Calculated properties

1. BiAs<sub>3</sub>O<sub>6</sub> (P-1, #2): r²SCAN+rVV10 formation energy -1.3 eV per atom
2. Tl<sub>4</sub>ScIn<sub>3</sub>S<sub>8</sub> (Cc, #9): r2SCAN formation energy -0.9 eV per atom
3. Tl<sub>3</sub>BeCl<sub>5</sub> (I4/mcm, #140): r²SCAN+rVV10 formation energy -1.4 eV per atom
4. Ca<sub>3</sub>Ho<sub>3</sub>MnBi<sub>2</sub> (P-62m, #189): r2SCAN formation energy -0.5 eV per atom